DFT results

DFT (LDA) predicts that trigonal ZrSrTeO<sub>6</sub> (space group P312) (at 3 GPa) has a directional harmonic mean hole mass ⟨1/m<sub>h</sub>*⟩⁻¹ of 5.205 m_e.